Computed values

aluminum orthotantalate (space group C2/m, No. 12), (100) surface, 11.6 Å film
functional: revTPSS
E_vac − E_CBM: 3.59 eV

PdNi (space group R-3m, No. 166), Cd(Pd) center, 25% Cd
functional: DFT (LDA)
density of electronic states g(E) within roughly 0.4 eV on either side of the Fermi level: 1.433 states/eV per atom
DOS spin polarization near E_F: -49.15 %
net spin magnetic moment per cell: 3.087 μ_B
largest on-site spin moment: 0.756 μ_B

MoReS3Se (space group P3m1, No. 156), Sb(Se) center, 1 in 4
functional: PBE+D3(BJ)
remark: doubtful: the cells may differ in a second way, such as a distortion that only some of them made, so their differences needn't come from the stated change
energy of substitution: -0.09 eV

In4GaSb5 (space group Imm2)
functional: DFT-PBEsol
E_form: -0.08 eV atom⁻¹

InAl4 (space group I4/mmm, No. 139), (110) surface, 8.5 Å film
functional: DFT-PBEsol
remark: doubtful: it includes the strain energy of another functional's geometry
surface formation energy: 0.83 J m-2

NbWS4 (space group Cm), sheet, 1 layer
functional: PBE+D3(BJ)
cleavage energy: 0.61 J m-2

GeSi2C2Sn (space group P3m1, No. 156), (11-20) surface, 5.2 Å film
functional: DFT (LDA)
ionization potential (IP): 4.71 eV

HfTi2ZrO8 (space group Amm2, No. 38)
functional: DFT-PBEsol
computed band-gap energy: 2.38 eV

caesium iodide (space group Fm-3m, No. 225), (001) surface, 3.8 Å film
functional: DFT-r2SCAN
remark: doubtful: it includes the strain energy of another functional's geometry
surface formation energy: 0.09 J m-2

Co4HfZrSi4 (space group Cmmm, No. 65)
functional: DFT-PBE
average volume per atom: 13.6 Å³/atom

ZrS2 (space group P21/c), (001) surface, 9.3 Å film
functional: DFT-PBEsol
surface formation energy: 0.91 J m-2

indium metal, (10-11) film, about 12 Å thick, with Sb for the outermost In
functional: PBE+rVV10L
density of electronic states g(E) within roughly 0.2 eV on either side of the Fermi level: 0.480 states/eV per atom

Ti2SiGe (space group Pmmm, No. 47), In(Si) center, 1 in 8
functional: PET-OMat-S (machine-learned potential)
energy of substitution: 1.14 eV

Ge3C (space group P3m1, No. 156), (11-20) surface, 3.6 Å film
functional: DFT (LDA)
remark: doubtful: it includes the strain energy of another functional's geometry
surface formation energy: 0.47 J m-2

TiNb2Mo4 (space group Cm), Hf substituting for Nb (14-fold site), 1 in 8
functional: r2SCAN+SOC
density of electronic states g(E) within roughly 0.4 eV on either side of the Fermi level: 0.797 states/eV per atom

GeSi2N4 (space group Pm)
functional: HSE06@PBE
computed widest DOS gap near the Fermi level E_F: 5.065 eV
computed energy of the lowest unoccupied state relative to the highest occupied state: 5.065 eV